First-principles data

With PBEsol, we obtain for CoMo (R-3m, No. 166) (remark: not the ground state) an enthalpy of formation of 0.26 eV atom⁻¹.